Formula & Symmetry & System & Functional & Result \\
\hline
Cu₂SnS₂Te & No. 44 & - & MACE-MPA-0 (machine-learned potential) & heat of formation -0.3 eV per atom \\
PbAu2GeO4 & I222 & - & HSE06 & heat of formation -0.7 eV per atom \\
TaNbC₂ & No. 164 & - & PET-MAD-S 1.6 (machine-learned potential) & atomic volume 13 Å³ per atom \\
PdIr2Si2 & P-3m1 & - & HSE06 & heat of formation -0.7 eV per atom \\
CrNiF₆ & No. 148 & ε_biax = -1% in the (0001) plane & GAM & net magnetization 0.0 Bohr magnetons per atom \\
MnAu2Sn & Fm-3m & -0.75% uniaxial strain along [111] & MACE-MPA-0 (machine-learned potential) & elastic strain energy 0.175 meV per atom; uniaxial stress (+ tensile, − compressive) -0.408 GPa \\
La₂SbSe & No. 74 & - & PET-OMat-S (machine-learned potential) & bulk modulus K 59 GPa \\
HfZr₂O₆ & No. 164 & - & PBEsol & heat of formation -3.5 eV per atom \\